Calculated properties

Compound & Symmetry & Case & Functional & Energy in BEEF-vdW above the mixture of its competing phases [meV per atom] \\
\hline
GdCu$_{3}$O$_{6}$ & C2/m, no. 12 & compare: mixture & BEEF-vdW against the same mixture & 115 \\
ScCo$_{3}$C & Pm$\bar{3}$m, no. 221 & compare: mixture & BEEF-vdW against the same mixture & -5 \\
Os$_{2}$HfSn & Fm$\bar{3}$m, no. 225 & compare: mixture & BEEF-vdW against the same mixture & 97 \\
Ta3B4C & P63/mmc & compare: mixture & BEEF-vdW against the same mixture & 20 \\
MgBe2S4 & Pnnm & compare: mixture & BEEF-vdW against the same mixture & 51 \\